Q: What does r2SCAN give for La<sub>2</sub>Ru<sub>2</sub>Ge<sub>2</sub>B [C2/m, monoclinic]?
A: The interband ε<sub>2</sub> at 0.5 eV is 30, the interband ε<sub>2</sub> at 0.75 eV is 24, the interband ε<sub>2</sub> at 1 eV is 18, the interband ε<sub>2</sub> at 1.25 eV is 19, the interband ε<sub>2</sub> at 1.5 eV is 16 and the interband ε<sub>2</sub> at 2 eV is 17.

Task: estimate the r2SCAN result for Sc<sub>4</sub>Cu<sub>3</sub>In [R-3m, rhombohedral].
Answer: interband ε<sub>2</sub> at 3 eV 9.5 and interband ε<sub>2</sub> at 5 eV 10

Q: What does r2SCAN give for NiAs-type FeN [P63/mmc]?
A: The interband ε<sub>2</sub> at 3 eV is 12 and the interband ε<sub>2</sub> at 5 eV is 6.5.

Q: What does r2SCAN give for YZn [Cmcm, orthorhombic]?
A: The interband ε<sub>2</sub> at 0.5 eV is 48, the interband ε<sub>2</sub> at 0.75 eV is 35, the interband ε<sub>2</sub> at 1 eV is 33, the interband ε<sub>2</sub> at 1.25 eV is 28, the interband ε<sub>2</sub> at 1.5 eV is 18 and the interband ε<sub>2</sub> at 2 eV is 13.

Task: estimate the r2SCAN result for Y<sub>2</sub>ZnSe [Cmcm, orthorhombic].
Answer: interband ε<sub>2</sub> at 3 eV 4.7 and interband ε<sub>2</sub> at 5 eV 7.5

Q: What does r2SCAN give for Sr<sub>2</sub>MgPt<sub>2</sub>Sn<sub>3</sub> [Cm, monoclinic]?
A: The interband ε<sub>2</sub> at 3 eV is 12 and the interband ε<sub>2</sub> at 5 eV is 5.8.

Q: What does r2SCAN give for Dy<sub>3</sub>Ni<sub>6</sub>Ga<sub>2</sub> [Im-3m, cubic]?
A: The interband ε<sub>2</sub> at 0.5 eV is 96, the interband ε<sub>2</sub> at 0.75 eV is 65, the interband ε<sub>2</sub> at 1 eV is 35, the interband ε<sub>2</sub> at 1.25 eV is 26, the interband ε<sub>2</sub> at 1.5 eV is 29 and the interband ε<sub>2</sub> at 2 eV is 25.

Q: What does r2SCAN give for LaRhGa4 [Cmcm]?
A: The interband ε<sub>2</sub> at 3 eV is 12 and the interband ε<sub>2</sub> at 5 eV is 8.1.